Computed values

| crystal | symmetry | system | functional | remark | result | expt. |
|---|---|---|---|---|---|---|
| BeCdO2 | I-42d | at 3 GPa | PET-MAD-S 1.6 (machine-learned potential) | - | direction-averaged lattice contribution to the thermal conductivity at 300 K 8.282 W m-1 K-1; phonon thermal conductivity κph in the plane normal to c at 300 K 9.044 W m-1 K-1; lattice thermal conductivity κL along c at 300 K 6.757 W m-1 K-1; isotopically pure lattice thermal conductivity κ_pure at 300 K, averaged over x, y and z 8.448 W m-1 K-1 | - |
| orthorhombic ordered Mg₀.₈₇₅Zn₀.₁₂₅O | Cmmm | - | r²SCAN | - | direction-averaged lattice contribution to the thermal conductivity at 300 K 22.34 W m-1 K-1; isotopically pure lattice thermal conductivity κ_pure at 300 K, averaged over x, y and z 23.36 W m-1 K-1 | - |
| trigonal InAl₂N₃ | P-3m1 | ε_[1-100] = +1%, uniaxial | PET-OMat-S (machine-learned potential) | - | direction-averaged lattice contribution to the thermal conductivity at 300 K 9.120 W m-1 K-1; phonon thermal conductivity κph in the plane normal to c at 300 K 9.754 W m-1 K-1; lattice thermal conductivity κL along c at 300 K 7.851 W m-1 K-1; isotopically pure lattice thermal conductivity κ_pure at 300 K, averaged over x, y and z 9.125 W m-1 K-1 | - |
| pyrite-type magnesium fluoride | - | at p = 4 GPa | PET-OMat-S (machine-learned potential) | - | direction-averaged lattice contribution to the thermal conductivity at 300 K 10.01 W m-1 K-1; isotopically pure lattice thermal conductivity κ_pure at 300 K, averaged over x, y and z 10.11 W m-1 K-1 | MgF2 (P42/mnm) at ambient pressure: thermal conductivity = 0.151 W/(cm K) (293 K) |
| wurtzite zinc sulphide | - | ε_[11-20] = -2.4%, uniaxial | PET-OMAD-S (machine-learned potential) | - | direction-averaged lattice contribution to the thermal conductivity at 300 K 41.64 W m-1 K-1; phonon thermal conductivity κph in the plane normal to c at 300 K 41.34 W m-1 K-1; lattice thermal conductivity κL along c at 300 K 42.25 W m-1 K-1; isotopically pure lattice thermal conductivity κ_pure at 300 K, averaged over x, y and z 47.49 W m-1 K-1 | unstrained ZnS (cubic, F-43m): thermal conductivity = 0.27 W/(cm K) (300 K); unstrained ZnS (wurtzite, P63mc): thermal conductivity = 27 W/(m K) (in the basal plane); unstrained ZnS (zincblende, F-43m): thermal conductivity = 26.4 W/(m K) (273 K, natural mineral) |
| rhombohedral InGaZnO₄ (IGZO) | R3m | -2% (0001) biaxial strain | r²SCAN | - | direction-averaged lattice contribution to the thermal conductivity at 300 K 26.54 W m-1 K-1; phonon thermal conductivity κph in the plane normal to c at 300 K 30.20 W m-1 K-1; lattice thermal conductivity κL along c at 300 K 19.22 W m-1 K-1; isotopically pure lattice thermal conductivity κ_pure at 300 K, averaged over x, y and z 27.33 W m-1 K-1 | - |
| rhombohedral SrSnTe₂ | R-3m | - | PET-OMat-S (machine-learned potential) | doubtful | direction-averaged lattice contribution to the thermal conductivity at 300 K 1.496 W m-1 K-1; phonon thermal conductivity κph in the plane normal to c at 300 K 1.429 W m-1 K-1; lattice thermal conductivity κL along c at 300 K 1.629 W m-1 K-1; isotopically pure lattice thermal conductivity κ_pure at 300 K, averaged over x, y and z 1.507 W m-1 K-1 | - |
| beta-gallium(III) oxide | - | +3% (010) biaxial strain | PET-OMAD-S (machine-learned potential) | - | direction-averaged lattice contribution to the thermal conductivity at 300 K 12.26 W m-1 K-1; isotopically pure lattice thermal conductivity κ_pure at 300 K, averaged over x, y and z 12.36 W m-1 K-1 | unstrained Ga2O3 (β, C2/m): thermal conductivity = 21 W/(m K) |
| cubic ordered Si₀.₃₇₅Ge₀.₆₂₅ | P-43m | - | PET-OMat-S (machine-learned potential) | - | direction-averaged lattice contribution to the thermal conductivity at 300 K 58.85 W m-1 K-1; isotopically pure lattice thermal conductivity κ_pure at 300 K, averaged over x, y and z 68.43 W m-1 K-1 | - |
| InP (indium phosphide) | - | - | r²SCAN | - | direction-averaged lattice contribution to the thermal conductivity at 300 K 80.75 W m-1 K-1; isotopically pure lattice thermal conductivity κ_pure at 300 K, averaged over x, y and z 81.64 W m-1 K-1 | thermal conductivity = 0.7 W/(cm K) (zincblende, 300 K) |
| orthorhombic SiO₂ (silica) | Pnma | - | r²SCAN | - | direction-averaged lattice contribution to the thermal conductivity at 300 K 22.81 W m-1 K-1; isotopically pure lattice thermal conductivity κ_pure at 300 K, averaged over x, y and z 22.90 W m-1 K-1 | SiO2 (amorphous, fused quartz glass): thermal conductivity = 1.4 W/(m K) |
| tetragonal Mg₃SeTe₂ | I-4m2 | - | PBEsol | doubtful | direction-averaged lattice contribution to the thermal conductivity at 300 K 7.184 W m-1 K-1; phonon thermal conductivity κph in the plane normal to c at 300 K 8.058 W m-1 K-1; isotopically pure lattice thermal conductivity κ_pure at 300 K, averaged over x, y and z 7.423 W m-1 K-1 | - |
| orthorhombic ZnAlNO | Pmc2₁ | - | PET-MAD-S 1.6 (machine-learned potential) | - | direction-averaged lattice contribution to the thermal conductivity at 300 K 28.09 W m-1 K-1; isotopically pure lattice thermal conductivity κ_pure at 300 K, averaged over x, y and z 29.35 W m-1 K-1 | - |
| In3AlSb4 | Amm2 | - | PET-OMat-S+D3(BJ) (machine-learned potential) | - | direction-averaged lattice contribution to the thermal conductivity at 300 K 6.817 W m-1 K-1; isotopically pure lattice thermal conductivity κ_pure at 300 K, averaged over x, y and z 6.848 W m-1 K-1 | - |
| orthorhombic Ba₄ZrSnO₈ | Cmmm | - | r²SCAN | - | direction-averaged lattice contribution to the thermal conductivity at 300 K 4.573 W m-1 K-1; isotopically pure lattice thermal conductivity κ_pure at 300 K, averaged over x, y and z 4.592 W m-1 K-1 | - |
| orthorhombic copper germanium selenide | - | - | PET-MAD-S 1.6 (machine-learned potential) | - | direction-averaged lattice contribution to the thermal conductivity at 300 K 5.078 W m-1 K-1; isotopically pure lattice thermal conductivity κ_pure at 300 K, averaged over x, y and z 5.132 W m-1 K-1 | thermal conductivity = 2.4 W/(m K) (polycrystal, 298 K) |